CaNi2Sn3 [C2/m] by r²SCAN → plasma frequency 3.49 eV, √⟨v_F²⟩ 4.92 ×10⁵ m/s, ρ0 × λ 21.0 ×10⁻¹⁶ Ω m², lowest free-carrier plasma energy 2.44 eV, highest plasma frequency ωp in any direction 4.47 eV, best-axis ρλ 13.5 ×10⁻¹⁶ Ω m²
NbMoB2 [Pmc21] by r²SCAN → imaginary part of the interband dielectric function at 3 eV 15, imaginary part of the interband dielectric function at 5 eV 14
GeAsS [Pnna] by r²SCAN+rVV10 → Ge 4s orbital occupancy per atom 1.3, normalized first moment of the occupied Ge 4s projected density of states about the VBM -9.03 eV, Ge 4p orbital occupancy per atom 2.3, As 4s orbital occupancy per atom 1.7, normalized first moment of the occupied As 4s projected density of states about the VBM -9.75 eV, As 4p orbital occupancy per atom 3.3
VWP2 [Pmc21] by r²SCAN → maximum ρλ over the transport axes 36.9 ×10⁻¹⁶ Ω m²
2-manganese tetraphosphide [#2] by r²SCAN → Mn 3d orbital occupancy per atom 6.2, normalized first moment of the occupied Mn 3d projected density of states about the VBM -1.90 eV, P 3p orbital occupancy per atom 3.4, normalized first moment of the occupied P 3p projected density of states about the VBM -5.00 eV
CaTi4(AsO4)6 [#148] by r²SCAN → G 44.6 GPa, tensile modulus 108 GPa, Poisson's ratio (μ) 0.20, calculated density 3.64 g/cc, bulk modulus B 57.9 GPa, universal anisotropy index A^U 0.37
Ca3Cu3(AsO4)4 [#14] by r²SCAN+U → average net Bader charge per Ca atom 1.67 e, average net Bader charge per Cu atom 1.27 e, average net Bader charge per As atom 2.82 e, average net Bader charge per O atom -1.26 e
ZrFeAl5 [#123] by r²SCAN → maximum ρλ over the transport axes 22.1 ×10⁻¹⁶ Ω m²
V6Rh5Pt [#71] by r²SCAN → average net Bader charge per V atom 1.07 e, average net Bader charge per Rh atom -1.01 e, average net Bader charge per Pt atom -1.38 e
Fr2RbF3 [#71] by r²SCAN → energy above the convex hull 12 meV atom⁻¹, calculated density 6.04 g/cc, formation energy with SOC -2.788 eV per atom
YFe2O4 [#2] by r²SCAN+U → magnetic moment 0.00 μB per atom
In6PuO12 [#148] by r²SCAN+U → cell volume per atom 12.8 Å³/atom